Computed values

wolframite-type TaScO4, Pt dopant on a Sc site (PtSc), 1 out of 4 by r2SCAN → computed ε(lowest unoccupied) − ε(highest occupied) 0.223 eV
YGa3Al2 (space group P-3m1), (10-10) surface, 11.7 Å film by LDA (remark: doubtful: it includes the strain energy of another functional's geometry) → surface energy 1.19 J/m²
NaMg2AlSeS3 (space group Cm) by HSE06 → mean atomic volume 23.5 Å3/atom
In4Ta3NbO16 (space group C2) by LDA (remark: doubtful: it includes the strain energy of another functional's geometry) → formation energy -2.70 eV per atom